DFT results

a single Mo adatom on bare C54-TiSi2(001) by r2SCAN+rVV10 (remark: the adatom is metastable, as it's lower once it enters or rearranges the surface; the thin slab distorts; the surface is metastable, as it has a lower form) → distance to the closest Si atom at the energetically most favorable site 2.37 angstrom, height h at the preferred adsorption site, above the top atom of the clean surface 1.66 angstrom, Bader partial charge at the energetically preferred site -0.24 e, abs(m_s) of the adatom from Hirshfeld partitioning, lowest-energy adsorption site 0.38 μ_B